Calculated properties

1. RuPd2Ni3Si3 (Amm2), +1.5% biaxial strain in the (001) plane: SevenNet-l3i5 (machine-learned potential) E_strain 3.683 meV per atom, avg. in-plane stress (+ = tension) 3.095 GPa
2. CSi3 (P3): DFT-PBE hole effective mass mh* harmonically averaged over directions 0.444 mₑ